Calculated properties

compound  symmetry  functional  computed band gap [eV]
Mg2InTaO6  R3  DFT-HSE06  5.53
CeTe2I2  C2/m  DFT-HSE06  0.63
Ra2CeOsO6  Fm-3m  DFT-HSE06  1.13
CsLiAl4Sb2Te4  Imm2  DFT-HSE06  1.81